With RPBE ΔSCF on r2SCAN+rVV10 geometries, we obtain for a surface Cu atom (bonded to 9 Cu, and to In of the adsorbate; level with the adsorbate-free surface's top heavy atom; one of 3 alike) beside the adsorbed product of the step InMe3 → InMe2* + Me* on bare Cu(111) (coverage 1.14 per nm²) (remark: its lab check passed, but had no case like this; the product may have lower forms) a core-level Cu 2p3/2 binding energy (from the Fermi level, calibrated to one measured line) of 932.75 eV and a core-level Cu 2p3/2 binding-energy shift (relative to the substrate's own line) of -0.06 eV.

With HSE06 ΔSCF on r2SCAN+rVV10 geometries, we obtain for a Cu atom (in C8H17Cu2N2; bonded to N and Cu, and to O of the surface; one of 2 alike) of the adsorbed product of the step O-H* + [Cu(iPr-amd)]2 → O-Cu2(iPr-amd)* + HiPr-amd (iPr-amd = N,N'-diisopropylacetamidinato) on hydroxylated α-Al2O3(0001), with 15.3 bridging OH per nm² (coverage 0.73 per nm²) (remark: its lab check passed, but had no case like this; its calibration, in a metal, may not carry over; the product may have lower forms; less sure for a transition metal in a compound) a core-level Cu 2p3/2 binding energy (from the vacuum level of the adsorbate-free surface, calibrated to one measured line) of 936.73 eV.